Simulation summary

* tantalum niobium nitride (Ta3Nb2N5) (Amm2, no. 38), (001)-plane biaxial strain: +1%: r2SCAN longest Nb bond length in the first coordination shell 2.254 Å, strain along the (001) plane normal -0.540 %
* Ti-Nb-Co-Ru compound Ti2Nb2CoRu3 (Fmmm, no. 69), (100)-plane biaxial strain: -0.75%: PBEsol (remark: doubtful) longest Nb bond length in the first coordination shell 2.664 Å, strain along the (100) plane normal 1.047 %
* Nb-W compound Nb2W5 (C2/m, no. 12), uniaxial [100] strain of +1%: PBEsol longest Nb bond length in the first coordination shell 2.795 Å, average strain perpendicular to the loading direction -0.315 %
* W3NbS3Se5 (Pm, no. 6), (001)-plane biaxial strain: +2.4%: PBE+D3(BJ) longest Nb bond length in the first coordination shell 2.604 Å, strain along the (001) plane normal -0.764 %
* niobium tungsten oxide (NbWO5) (Amm2, no. 38), (001)-plane biaxial strain: -2.4%: PBEsol longest Nb bond length in the first coordination shell 1.979 Å, strain along the (001) plane normal 2.080 %
* tantalum niobium oxide (TaNbO5) (C2/m, no. 12), uniaxial [010] strain of +2%: PBE longest Nb bond length in the first coordination shell 2.236 Å, average strain perpendicular to the loading direction -0.136 %
* monoclinic AlNbO4 (C2/m), +2.4% uniaxial strain along [100]: PBEsol longest Nb bond length in the first coordination shell 2.280 Å, average strain perpendicular to the loading direction -0.653 %
* zirconium niobium nitride (ZrNbN2) (Imma, no. 74), uniaxial [100] strain of +0.5%: r2SCAN longest Nb bond length in the first coordination shell 2.252 Å, average strain perpendicular to the loading direction -0.158 %
* Ti-Nb-Co-Al compound Ti2NbCo4Al5 (Pm, no. 6), (100)-plane biaxial strain: -2.25%: PBEsol longest Nb bond length in the first coordination shell 2.752 Å, strain along the (100) plane normal 2.182 %
* niobium oxide (Nb2O5) (Pmm2, no. 25), (010)-plane biaxial strain: +1%: PBEsol longest Nb bond length in the first coordination shell 2.282 Å, strain along the (010) plane normal -0.628 %
* hafnium titanium niobium nitride (HfTiNb2N4) (P2/m, no. 10), uniaxial [010] strain of -1%: PBEsol longest Nb bond length in the first coordination shell 2.234 Å, average strain perpendicular to the loading direction 0.307 %
* tantalum niobium selenide (TaNb2Se6) (C2/m, no. 12), (001)-plane biaxial strain: -3%: PBE+D3(BJ) longest Nb bond length in the first coordination shell 2.633 Å, strain along the (001) plane normal 1.803 %
* tantalum niobium phosphide (TaNb2P3) (Cm, no. 8), uniaxial [010] strain of -1.5%: PBEsol longest Nb bond length in the first coordination shell 2.520 Å, average strain perpendicular to the loading direction 0.479 %
* tantalum niobium phosphide (TaNb3P4) (C2, no. 5), uniaxial [100] strain of +0.75%: r2SCAN longest Nb bond length in the first coordination shell 2.557 Å, average strain perpendicular to the loading direction -0.163 %
* baddeleyite-type NbNO (P21/c, no. 14), uniaxial [001] strain of -1.5%: PBE longest Nb bond length in the first coordination shell 2.192 Å, average strain perpendicular to the loading direction 0.351 %
* tantalum niobium nitride (TaNbN2) (Cm, no. 8), (010)-plane biaxial strain: -2%: r2SCAN longest Nb bond length in the first coordination shell 2.177 Å, strain along the (010) plane normal 2.447 %